First-principles data

With SevenNet-l3i5 (machine-learned potential), we obtain for TaNbSnO₆ (Cm) (remark: doubtful: the cell and its end members may not have kept one structure) a ΔE_mix vs. C2/m Ta₂SnO₆ and C2/m Nb₂SnO₆ of -1.645 meV per atom.